Simulation summary

Task: estimate the DFT (r2SCAN) result for W_Ta in a-Ta75Si25 (site average) (remark: not checked against measurements; a learned potential made the glass; sites were chosen for an easy hop of the host's atom).
Answer: E_bind to an adjacent Ta vacancy (> 0 for attraction) -0.12 eV, activation barrier for a jump into an adjacent vacant Ta site 0.99 eV and Q − Q_self for the vacancy hop, with Ta as the self-diffusing atom (barrier difference less binding) 0.63 eV

Q: What does rev-vdW-DF2//r²SCAN+rVV10 give for the removal of one surface atom as HfCl4(g) on Cl-substituted m-HfO2(-111), initially bare, with 6.9 O per nm² removed and 2 Cl added for each (lateral cell area of 1.31 nm²) (remark: not checked against measurements; a rebuilt layer, which a real surface needn't reach; an upper bound)?
A: The removal energy of the most easily removed site found, with surface species providing any ligands is 0.71 eV.